{"formula": "orthorhombic Ti2PbO5", "sg": "Pbam, no. 55", "xc": "r2SCAN", "ΔEf [eV atom⁻¹]": -2.81}
{"formula": "tetragonal AlAg2BSe4", "sg": "I-4, no. 82", "xc": "AMSET without the carriers' screening of phonons (r2SCAN's bands fitted to HSE06's, with spin-orbit coupling)", "relative contribution of polar optical phonons to electron scattering in the pure crystal at 600 K [%]": 90, "ratio of the maximum n-type power factor along the best axis to the worst-axis power factor at the same carrier concentration (AMSET, 600 K)": 1.0, "peak n-type thermoelectric power factor S²σ at 600 K along the most favorable axis, from AMSET [μW/(cm K²)]": 5.1, "electrical conductivity at an electron concentration of 10¹⁹ cm⁻³ and 600 K (AMSET) [S/cm]": 158, "AMSET-calculated mobility at 600 K for an electron concentration of 10¹⁹ cm⁻³ [cm²/Vs]": 99}
{"formula": "PdU2S4", "sg": "Fdd2", "xc": "PBEsol+U", "static dielectric constant κ": 27.5}
{"formula": "tetragonal ZnTi6Li2", "sg": "I4/mmm, no. 139", "xc": "r2SCAN+rVV10", "density [g cm⁻³]": 3.95, "E_compound − E_competing phases [meV/atom]": 142, "cohesive energy of the solid [eV atom⁻¹]": 3.73, "DOS at the Fermi level [per eV per atom]": 0.73}
{"formula": "tetragonal ordered PbSe0.2S0.8", "sg": "I4/m, no. 87", "xc": "r2SCAN", "density [g cm⁻³]": 7.58, "E_compound − E_competing phases [meV/atom]": 5, "cohesive energy of the solid [eV atom⁻¹]": 3.51}
{"formula": "tetragonal NiMnSi4", "sg": "P4/mmm, no. 123", "xc": "r2SCAN", "remark": "the magnetic order is undecided", "total magnetic moment per atom [μB/atom]": 0.00}
{"formula": "tetragonal Sr3Ge2O7", "sg": "I4/mmm, no. 139", "case": "temperature: 300", "xc": "r2SCAN", "lattice thermal conductivity κL in the c direction at 300 K from the phonon BTE with the r2SCAN functional [W/(m·K)]": 5.15}
{"formula": "tetragonal AgRbH3(1 0 1)", "sg": "I4/mmm, no. 139", "xc": "r2SCAN+rVV10", "surface energy γ [J/m^2]": 0.40}
{"formula": "tetragonal PdBe2S3", "sg": "P-4m2, no. 115", "case": "temperature: 300", "xc": "Boltzmann equation in r2SCAN", "lattice thermal conductivity (κxx + κyy + κzz)/3 at 300 K in r2SCAN [W/(m·K)]": 45.2, "worst-direction phonon thermal conductivity kph at 300 K (Boltzmann transport, r2SCAN) [W/(m·K)]": 14.48, "κL,max/κL,min at 300 K (r2SCAN, BTE)": 4.18, "mean relative spectral width of the phonon modes at 300 K from Boltzmann transport theory at the r²SCAN level [%]": 0.32, "r2SCAN BTE coherent share of κ_lat at 300 K [%]": 0.23}
{"formula": "rhombohedral Ge2SbTe2(10-17)", "sg": "R3m, no. 160", "xc": "r2SCAN+rVV10", "surface energy γ [J/m^2]": 0.46}
{"formula": "hexagonal Ba3Ti3O12B2", "sg": "P-62m, no. 189", "xc": "G0W0 from r2SCAN (with r2SCAN's spin-orbit coupling added)", "minimum vertical band gap from one-shot GW with spin-orbit coupling [eV]": 4.72, "theoretical direct QP gap minus fundamental QP gap (G_0W_0, SOC included) [eV]": 0.55}
{"formula": "tetragonal Al2GeTe(1 0 1)", "sg": "I-42d, no. 122", "xc": "r2SCAN+rVV10", "remark": "may be polar", "surface energy γ [J/m^2]": 0.96}